Within MACE-MPA-0 (machine-learned potential), CrRu3 (Pm-3m) is found to have a formation energy of 0.10 eV/atom.
Within r²SCAN, Nb₅Mo (P4/mmm) (+3.6% shear, axes [001] and [110]) is found to have a density of states within about 0.2 eV of the Fermi level of 1.138 states/eV per atom, an energy relative to the unstrained cell of 1.314 meV/atom and a shear stress of 0.848 GPa.